First-principles data

Ca2Mg2Si3Ge3 (space group Pm) by DFT (LDA) (remark: doubtful: it includes the strain energy of another functional's geometry) => E_mix (ref. CaMgSi3 and CaMgGe3, both Pmn21) -34.30 meV atom⁻¹